## silicon-I, germanium-iron pair (Ge_Si–Fe_i), charge +1, spin 3/2, about Cs symmetry, nucleus: Si with 4 Si at 2.35 to 2.39 Å and 1 Fe at 2.78 Å, 2.78 Å from the atom with the most spin, mean of 2 alike
HSE06 results
remark: the isotropic part lacks core polarization
²⁹Si Fermi contact term: -4.28 MHz
anisotropic ²⁹Si hyperfine constant b (A∥ = a + 2b): 0.72 MHz